When Au (space group Fm3̄m) (under uniaxial tension along [100], all other stress components relaxed) is calculated with RPBE (remark: past the first instability in r2SCAN), the σ_true (tension, ε = 10%) is 4.36 GPa, the σ_true (tension, ε = 12.5%) is 5.60 GPa, the σ_true (tension, ε = 15%) is 6.80 GPa, the σ_true (tension, ε = 17.5%) is 7.87 GPa, the σ_true (tension, ε = 20%) is 8.75 GPa and the σ_true (tension, ε = 22.5%) is 9.39 GPa. We ran r2SCAN-D4//ωB97X-D3(BJ) on gaseous IrS2 (name: iridium disulfide) and found that its change in electronic energy from doublet to quartet is 0.15 eV. When the band of the free N-H stretch of hydrogen-bonded NH2 bonded to Al (one mode per cell) at the reacting site after the step N-H* + HfCl4 → N-HfCl3* + HCl on AlN(10-10), with one NH2 on each top Al and one H on each top N (0.9 nm² cell) is calculated with HSE06-D3(BJ) (remark: the product may have lower forms), the avg. bond length (stretching bonds) is 1.008 Å. When the (331) surface of TiN (space group Fm-3m) (unreconstructed, vicinal to N-ended (111), second lowest-energy edge termination in PBEsol at midway chemical potentials, whose least coordinated atom is N with 2 neighbours, with 0.33 more N atoms per period than the crystal and its terraces would have) is calculated with RPBE on rescaled PBEsol geometries (remark: not checked against measurements; a single point with large forces left, so relaxing it would change the energy; may include a rearrangement that the flat terrace's cell can't make), the specific surface energy (chemical potentials midway between the pure elements' limits) is 4.27 J m⁻². We ran HSE06 on the H_C defect in 3C-SiC (space group F4̄3m) (neutral defect with 1 unpaired electron, hydrogen relaxed off-center) (remark: from a small supercell, whose images affect the defect strongly) and found that its d(H–Si) for the 2 closest Si neighboring H or its starting site is 1.63 Å, its spring constant for stretching between hydrogen and each of the 2 closest silicon atoms adjacent to it or to its initial position is 2.6 eV/Å², its distance r(H–Si) to the 3rd–4th nearest Si (counting atoms neighbouring H or its initial position) is 2.51 Å and its stretching constant k(H–Si) for the 3rd–4th nearest Si among atoms neighboring H or its starting site is 0.7 eV/Å². We ran r2SCAN on a free-standing 0.84 nm thick (001) film of NiSi (space group Pnma) (12 atomic layers, both faces Si-terminated and cut 0.59 Å above the next Ni layer, with 5.9 N atoms/nm² adsorbed in an ordered layer on the top face, 300 K, current along [100]) (remark: not checked against measurements) and found that its conductance per unit width in the ballistic limit (Fermi energy shifted by -0.2 eV) is 4.13 G₀/nm, its conductance per unit width in the ballistic limit (Fermi energy shifted by -0.1 eV) is 4.66 G₀/nm, its conductance per unit width in the ballistic limit (Fermi energy shifted by +0.1 eV) is 4.54 G₀/nm and its conductance per unit width in the ballistic limit (Fermi energy shifted by +0.2 eV) is 4.87 G₀/nm. When a C atom (in a molecule with no bond to the surface; bonded to 2 H and 2 C) of intact adsorbed (2,4-dimethylpentadienyl)(ethylcyclopentadienyl)ruthenium on OH-terminated α-cristobalite SiO₂(101) bearing 4.9 single Si–OH groups per square nanometer (areal coverage of 0.61 per square nanometer) is calculated with r2SCAN on r2SCAN+rVV10 geometries, the Q_Bader of C (ground state) is 0.17 e, the C Bader charge (core-hole state, incl. hole charge) is -1.10 e and the screening electrons gained by the adsorbate with the core hole (Bader count, which overstates charge transfer) is 0.05. When P42/nmc tetragonal Hf₀.₅Zr₀.₅O₂, Gd on 6.25% of cation sites, compensating O vacancies on 1.56% of O sites (in-plane cell vectors of the polar phase's (001) plane scaled by -2% biaxial strain, own orientation of lowest energy, one special quasi-random Hf₁₅Zr₁₅Gd₂O₆₃ cell) is calculated with r2SCAN+rVV10 (remark: not checked against measurements), the smallest pseudocubic lattice constant is 4.957 Å, the intermediate pseudocubic lattice constant is 5.163 Å and the max(apc, bpc, cpc) is 5.201 Å. When the (Hᵢ–Na_Zn) defect complex in zinc-blende ZnS (space group F4̄3m) (charge 0, C3v symmetry, local vibrational mode: the highest of 8, mainly a stretch of S-H) is calculated with r2SCAN, the anharmonic fundamental wavenumber without mode coupling is 2509 1/cm, the anharmonic first-overtone frequency is 4903 1/cm, the anharmonically corrected fundamental band position after H-to-D exchange is 1824 1/cm, the hydrogen-to-deuterium ratio of anharmonic vibrational wavenumbers is 1.375 and the anharmonic frequency shift relative to the harmonic value is -4.4 %. When the reaction Ti(N(CH3)2)(Cp)* → Ti(N(CH3)2)* + (Cp)* on Al-terminated γ-TiAl(110) is calculated with harmonic transition-state theory on r2SCAN+rVV10//rev-vdW-DF2 (remark: the same calculation in rev-vdW-DF2 missed its lab check on barriers; the energy of spin polarization is rev-vdW-DF2's; the slab's lower magnetic state isn't used), the log10(kf/s⁻¹) at 200 °C is -10.7, the log10(kf/s⁻¹) at 300 °C is -6.4, the log10(kf/s⁻¹) at 400 °C is -3.3 and the log10 of the reverse rate coefficient in s⁻¹ per surface site at 300 °C, for unit coverages of the reacting species is 8.0. When an In atom (with a share of the trapped electrons; neighbours O at 2.10, 2.30, 2.37 and 2.59 Å; nearest metal In at 2.76 Å; 1.81 Å from the defect) at an O vacancy (charge 0; the missing O was bonded to 3 In; nearest metals In at 1.8 Å, In at 2.0 Å, In at 2.6 Å, Ga at 3.4 Å and Ga at 4.0 Å) in In-Ga-Zn oxide (amorphous, 1:2:1 metal atomic ratio) is calculated with LAK on r2SCAN geometries (remark: such values missed their lab check, which had only other elements; a learned potential made the glass; includes a lasting rearrangement of the glass), the ¹¹⁵In quadrupolar coupling constant C_Q is -369 MHz and the quadrupolar asymmetry parameter ηQ is 0.49. When CrO₂F₂(s) (layer structure, SG P21/c, 4 f.u./primitive cell) is calculated with r2SCAN+rVV10//rev-vdW-DF2 (remark: the same calculation in rev-vdW-DF2 missed its lab check on differences between like compounds; melting and decomposition are ignored; the volume may be wrong, to judge by measurements; the crystal's bond lengths may be wrong, to judge by measurements), the log10 VP (Pa, -175 °C) is -6.9, the log10 VP (Pa, -125 °C) is 0.3, the log10 VP (Pa, 25 °C) is 7.2 and the sublimation temperature at 1 Torr vapor pressure is 171 K.